Calculated properties

ferroelectric orthorhombic hafnium(IV) oxide, vacancy–Ti complex (Va_O–Ti_Hf), charge +1, spin 1/2, on the O site with 4 Hf at a mean 2.18 Å, about C1 symmetry, nucleus: Hf with 7 O at 2.09 to 2.24 Å, 3.69 Å from the atom with the most spin | PBEsol on HSE06 geometries (remark: hardly checked against measurements for such a metal; the electron may be partly the host's own; the isotropic part lacks core polarization) | isotropic component of the ¹⁷⁷Hf hyperfine tensor 12.6 MHz | axial part (A∥ − A_iso)/2 of the ¹⁷⁷Hf hyperfine tensor 0.52 MHz
hafnium zirconate in Pc, C–C complex (C_O–C_O), polar orthorhombic phase, Hf and Zr in alternate (001) planes, charge +1, spin 1/2, on the O site with 2 Hf and 2 Zr at a mean 2.19 Å and the O site with 2 Hf and 2 Zr at a mean 2.19 Å, about C1 symmetry, nucleus: Hf with 7 O at 2.05 to 2.26 Å, 4.72 Å from the atom with the most spin | hybrid DFT (HSE06) (remark: hardly checked against measurements for such a metal; this charge is never the stable one; the isotropic part lacks core polarization) | isotropic component of the ¹⁷⁷Hf hyperfine tensor 10.2 MHz | axial part (A∥ − A_iso)/2 of the ¹⁷⁷Hf hyperfine tensor 0.70 MHz